Calculated properties

Compound & Symmetry & Case & Method & Remark & Surface formation energy [J/m2] \\
\hline
Sr$_3$GeBr$_2$ & No. 12 & (021) facet & DFT-r2SCAN & - & 0.40 \\
chalcopyrite ZnGeSb$_2$ & - & (100) facet & r²SCAN+rVV10 & - & 0.71 \\
TbOsB2 & Pnma & (100) surface & DFT-r2SCAN & - & 2.35 \\
NbHfNa$_3$Si$_3$O$_{12}$ & No. 9 & (010) facet & DFT-r2SCAN & perhaps lowered by a distortion & 1.38 \\
SrSnP$_2$O$_8$ & No. 15 & (100) facet & DFT-r2SCAN & - & 0.86 \\
Zr$_8$C$_2$N$_3$ & No. 12 & (20-1) facet & DFT-r2SCAN & - & 2.15 \\
Hg$_2$AgBS$_4$ & No. 31 & (010) facet & r²SCAN+rVV10 & - & 0.37 \\